DFT results

Nb-V compound Nb$_{5}$V$_{2}$ in C2/m, No. 12 | PBEsol | lattice constant a 9.342 Å | lattice constant b 4.575 Å | lattice constant c 5.370 Å | density 8.254 g/cm³ | mean distance to the nearest neighbour 2.648 Å | β of the conventional cell 96.83 °
barium silicide BaSi$_{2}$ in P6/mmm, No. 191, (11$\bar{2}$0) facet, slab thickness = 10.2 Å | optB88-vdW | work function 3.27 eV